diamond cubic Si (space group Fd-3m, cubic), pair made of substitutional C and substitutional Sb, charge 0, C3v symmetry, local vibrational mode: the only one, 2-fold degenerate by r2SCAN meta-GGA => harmonic vibrational frequency 682 1/cm, harmonic vibrational frequency (64-site supercell, single k-point) 683 1/cm, harmonic frequency with ¹³C substituted for ¹²C at the defect C atom 661 1/cm